[WC] LaYP2 [P4/mmm] (remark: doubtful: it includes the strain energy of another functional's geometry): LaP–YP mixing energy (Fm-3m endmembers as reference) = 48.77 meV/atom
[HSE06] LaY3P4 [Pm-3m] (remark: doubtful: it includes the strain energy of another functional's geometry): LaP–YP mixing energy (Fm-3m endmembers as reference) = 42.15 meV/atom